DFT results

r²SCAN gives Ti2AgHg [P4/nmm] a formation energy of -0.01 eV/atom.
r²SCAN gives CuInUS3 [Cmcm] a formation energy of -1.11 eV/atom.
r2SCAN+rVV10 gives RbSnGeSiP3 [I4/m] a formation energy of -0.27 eV/atom.
r²SCAN predicts that LuMnP [Pnma] has a formation energy of -1.04 eV/atom.
r²SCAN predicts that Hg2CuTi-type Mn2NiAl has a formation energy of -0.31 eV/atom.
r²SCAN gives SrPb2Cd2S3F4 [C2] a formation energy of -2.05 eV/atom.
r2SCAN+rVV10 gives Ag2Mg7GeTe10 [P2] a formation energy of -0.69 eV/atom.
r²SCAN gives OsZn2 [P63/mmc] a formation energy of 0.18 eV/atom.